Simulation summary

compound  space group  method  remark  HSE06 spin Hall conductivity with spin polarization parallel to the spin current [ħ/e S/cm]
ε-tantalum(III) nitride  No. 189  HSE06, intrinsic part, bands filled at 300 K  two meshes differ by 9  12